Computed values

At the vdW-DF3-opt2 level, BaSbSi (P-6m2) shows a formation energy per atom of -0.45 eV/atom.
According to HSE06, Ca₃FeCu₂O₆ (C2/m) has a formation energy per atom of -1.93 eV/atom.
At the PBEsol level, HgGe₂ZnTe₄ (C2/m) shows a formation energy per atom of -0.10 eV/atom.
According to r²SCAN, AuSnSb (F-43m) has a formation energy per atom of 0.04 eV/atom.
At the vdW-DF2 level, YScO₂H₂ (P-4m2) (remark: doubtful: it includes the strain energy of another functional's geometry) shows a formation energy per atom of -2.50 eV/atom.
According to MACE-MPA-0 (machine-learned potential), Sc₂AlN (P6₃/mmc) has a formation energy per atom of -1.13 eV/atom.
According to r2SCAN+rVV10, InFeBr₆ (P-1) has a formation energy per atom of -0.99 eV/atom.
At the PBEsol level, MgZn₂SSe₂ (Cm) shows a formation energy per atom of -0.89 eV/atom.